## orthorhombic Mg2SiO4 (magnesium orthosilicate) [Cmc21], substitutional cadmium impurity at the silicon site (CdSi), 1 out of 10
r2SCAN results
lattice constant a: 2.808 Å
unit-cell edge length b: 9.483 Å
unit cell dimension c: 9.388 Å
mean distance between the dopant and its 6 nearest neighbours: 2.136 Å
lattice volume change on a per-atom basis: 2.980 %

## tetragonal Ca2Ni3CuGa4 [P-4m2]
r2SCAN results
lattice constant a: 4.189 Å
unit cell dimension c: 9.518 Å

## SrPdPt2O6 [Cmmm], Ni substituting for Pd, 1 in 4
r2SCAN results
lattice constant a: 7.321 Å
unit-cell edge length b: 10.34 Å
unit cell dimension c: 3.219 Å
mean distance between the dopant and its 4 nearest neighbours: 1.911 Å
lattice volume change on a per-atom basis: -1.018 %

## hexagonal NaGeSb [P63mc]
r2SCAN results
lattice constant a: 4.053 Å
unit cell dimension c: 11.73 Å